Computed values

Q: What does HSE06 ΔSCF give for a Si atom (bonded to 3 O at 1.61 to 1.63 Å and 1 Si at 2.32 Å; bonded to the added O; 1.3 Å into the amorphous SiO2 from the interface) at a Si dangling bond (backed by two O and one Si) with added OH (charge 0; 1.6 Å into the amorphous SiO2 from the interface) in a stack of SiO2-on-silicon system with (110) substrate orientation (remark: atoms' shifts narrowly missed their lab check; one small model of the interface; the frozen core made Si's shifts 12% too large in test molecules)?
A: The Si 2p core-level shift relative to the same atom in the defect-free structure is 0.40 eV.